Within DFT-PBEsol, Mn2Ni5Si (Pbam) is found to have a formation energy per atom of -0.26 eV atom⁻¹.

Within DFT-r2SCAN, C5RuSe5 (C2/c) (remark: doubtful: it includes the strain energy of another functional's geometry) is found to have a formation energy per atom of 0.99 eV atom⁻¹.

Within PET-OMAD-S (machine-learned potential), Ta2Nb4As3Bi3 (Cm) is found to have a formation energy per atom of -0.16 eV atom⁻¹.

Within PET-OMAD-S (machine-learned potential), LiZnSeH (R-3m) is found to have a formation energy per atom of -0.56 eV atom⁻¹.

Within DFT-HSE06, MgAgAlSe3 (Cm) (Cm order with 57% unlike pairs) is found to have a formation energy per atom of -0.90 eV atom⁻¹.

Cs2CaSnO4 (P-1) (P-1 order) was studied in vdW-DF (remark: doubtful: it includes the strain energy of another functional's geometry), where its formation energy per atom equals -2.01 eV atom⁻¹.

Within DFT-r2SCAN, Nb3Cu4 (I4/mmm) is found to have a formation energy per atom of 0.16 eV atom⁻¹.

Within DFT (LDA), CaCuSb2 (P4/nmm) (remark: doubtful: it includes the strain energy of another functional's geometry) is found to have a formation energy per atom of -0.49 eV atom⁻¹.

Within DFT-r2SCAN, TaWZr2S8 (P3m1) (remark: doubtful: it includes the strain energy of another functional's geometry) is found to have a formation energy per atom of -1.26 eV atom⁻¹.

KNaNb2S6 (Pmm2) was studied in DFT-PBEsol, where its formation energy per atom equals -0.94 eV atom⁻¹.

Within vdW-DF-cx, RbSrCl3 (P4/mbm) (remark: doubtful: it includes the strain energy of another functional's geometry) is found to have a formation energy per atom of -2.70 eV atom⁻¹.

Within DFT-HSE06, SrIn (R-3m) (started as CuPt type) is found to have a formation energy per atom of -0.23 eV atom⁻¹.

Y5TiZn6 (Immm) was studied in r2SCAN+D3(BJ) (remark: doubtful: it includes the strain energy of another functional's geometry), where its formation energy per atom equals -0.32 eV atom⁻¹.

Tl2FeFCl3 (Immm) was studied in vdW-DF2 (remark: not the ground state), where its formation energy per atom equals -1.65 eV atom⁻¹.

Within RPA@r2SCAN, ordered AuCd0.5Zn0.5 (P4/mmm) is found to have a formation energy per atom of -0.24 eV atom⁻¹.

Within SevenNet-0 (machine-learned potential), BaHSI (P63mc) is found to have a formation energy per atom of -1.42 eV atom⁻¹.

Within LAK, Ag2CuSn2 (I4/mmm) (remark: doubtful: it includes the strain energy of another functional's geometry) is found to have a formation energy per atom of 0.27 eV atom⁻¹.

When NaHSe (II, R-3m) is measured, the formation enthalpy is -27.8 kcal/mol. Within N12, NaHSe (Ama2) (remark: doubtful: it includes the strain energy of another functional's geometry) is found to have a formation energy per atom of -0.49 eV atom⁻¹.

AuPd2InSn4 (P-3m1) was studied in SOGGA (remark: doubtful: it includes the strain energy of another functional's geometry), where its formation energy per atom equals -0.34 eV atom⁻¹.

Within DFT-r2SCAN, ZnCuAg3 (Cm) is found to have a formation energy per atom of 0.04 eV atom⁻¹.

AuPd4 (I4/mmm) was studied in vdW-DF3-opt2 (remark: doubtful: it includes the strain energy of another functional's geometry), where its formation energy per atom equals -0.02 eV atom⁻¹.

Within LAK, Sc3AlTe6 (R-3) (remark: doubtful: it includes the strain energy of another functional's geometry) is found to have a formation energy per atom of -1.01 eV atom⁻¹.

Within DFT-r2SCAN, BeCd3S2Te2 (R3m) is found to have a formation energy per atom of -0.65 eV atom⁻¹.

Within PET-OMat-S (machine-learned potential), Au3AgSn3 (Cm) is found to have a formation energy per atom of -0.11 eV atom⁻¹.

BaLiZnAl (R3m) was studied in DFT-r2SCAN, where its formation energy per atom equals -0.25 eV atom⁻¹.

GdAgOSe (P4/nmm) was studied in DFT-PBEsol, where its formation energy per atom equals -1.98 eV atom⁻¹.

Within AM05, TiWAl10 (P312) (remark: doubtful: it includes the strain energy of another functional's geometry) is found to have a formation energy per atom of -0.17 eV atom⁻¹.

Within DFT-r2SCAN, BaZrPbO5 (C2/c) is found to have a formation energy per atom of -2.56 eV atom⁻¹.

Within DFT-PBEsol, GeMoF6 (R-3) is found to have a formation energy per atom of -2.23 eV atom⁻¹.

Within DFT-HSE06, HfAlN (P4/nmm) is found to have a formation energy per atom of -1.01 eV atom⁻¹.

Rh3Te2 (R32) was studied in DFT (LDA), where its formation energy per atom equals -0.02 eV atom⁻¹.

Within DFT-PBEsol, Pb2TaNbO7 (Amm2) is found to have a formation energy per atom of -2.30 eV atom⁻¹.